the first transition state of In-O bond breaking in the wet etching of In<sub>2</sub>O<sub>3</sub> by aqueous HF<sub>2</sub>⁻ (cluster model In(OH)<sub>2</sub>(H<sub>2</sub>O)-OIn(OH)<sub>2</sub>(H<sub>2</sub>O)) (3 further explicit waters, etchant at 1 mol/L, a path on which the metal first binds the new group; at this point: In-F forms and In-O breaks) was studied in ωB97M-V/SMD//B3LYP-D4, where its In-O Wiberg bond order (bond to the leaving group) equals 0.40, its intrinsic atomic orbital charge on the central In equals 1.57 e, its intrinsic atomic orbital charge on the leaving O equals -0.90 e and its In-F Wiberg bond order (forming bond) equals 0.15.